First-principles data

TaNb5N6 (P-62m), -1.6% biaxial strain in the (0001) plane by revPBE -> volume per atom 10.6 Å³ per atom
InGa<sub>2</sub>As<sub>3</sub> (P6<sub>3</sub>mc) by GFN1-xTB (tight binding) -> bulk modulus 60 GPa
ZrWSe<sub>2</sub>Te<sub>2</sub> (P3m1) by DFT-LDA (remark: doubtful: it includes the strain energy of another functional's geometry) -> formation energy from the elements -0.57 eV per atom
GaAlNP (P3m1) by GGA-PBEsol -> formation energy from the elements -0.41 eV per atom